compound	method	result
P6₃/mcm Zr₅Ge₃(101̄0)/Fd3̄m LaPt₂(110) interface	r2SCAN+rVV10	ideal work of separation 4.04 J m⁻²; shortest distance across the interface 2.48 Å; Φ(Zr₅Ge₃) − Φ(LaPt₂) 0.47 eV
I4/m Ti₄O₅(001)/Im3̄m chromium(100) interface	r2SCAN+rVV10	ideal work of separation 3.76 J m⁻²; shortest distance across the interface 2.00 Å; Φ(Ti₄O₅) − Φ(Cr) -1.72 eV